Computed values

We ran r2SCAN meta-GGA on Hf lattice diffusion in face-centred cubic Cu (remark: this method missed its lab check) and found that its relative stability of substitutional Hf (energy above the lowest-energy Hf state there) is 0.00 eV and its substitutional hafnium–copper vacancy pair energy relative to the most stable hafnium state there is 0.95 eV.